{"formula": "H in an interstitial position in amorphous In-Ga-Sn-Zn oxide (In:Ga:Sn:Zn = 2:1:1:2)", "case": "charge +1, H bonded to an O whose neighbours are Zn at 2.03 Å, In at 2.27 Å, In at 2.39 Å, next O at 1.72 Å from the H", "xc": "DFT (r2SCAN)", "remark": "a learned potential made the glass; this method's wavenumbers just missed their lab check", "harmonic O-H stretch wavenumber [cm-1]": 3120, "O-H bond length [Å]": 0.996, "Bader charge of H [e]": 0.61}
{"formula": "interstitial H in amorphous In2O3 (in cells of 150 atoms)", "case": "charge -1, hydroxyl O bonded to In at 2.10 and 2.33 Å, next O at 1.84 Å from H", "xc": "DFT (r2SCAN)", "remark": "a learned potential made the glass; this method's wavenumbers just missed their lab check", "harmonic O-H stretch wavenumber [cm-1]": 3467, "O-H bond length [Å]": 0.979, "Bader charge of H [e]": 0.58}
{"formula": "hydrogen interstitial defect in amorphous In-Ga-Mg oxide of metal composition In:Ga:Mg = 1:1:1", "case": "charge +1, H bonded to an O whose neighbours are Mg at 1.99 Å, In at 2.17 Å, In at 2.19 Å, next O at 1.72 Å from the H", "xc": "DFT (r2SCAN)", "remark": "a learned potential made the glass; this method's wavenumbers just missed their lab check", "harmonic O-H stretch wavenumber [cm-1]": 3143, "O-H bond length [Å]": 0.994, "Bader charge of H [e]": 0.62}
{"formula": "interstitial H in non-crystalline Sn-Zn oxide of metal ratio Sn:Zn = 1:1", "case": "+1 charge, hydroxyl H on an O linked to Zn at 1.99, 2.07 Å and Sn at 2.24 Å, next O at 2.31 Å from H", "xc": "DFT (r2SCAN)", "remark": "a learned potential made the glass; this method's wavenumbers just missed their lab check", "harmonic O-H stretch wavenumber [cm-1]": 3613, "O-H bond length [Å]": 0.974, "Bader charge of H [e]": 0.61}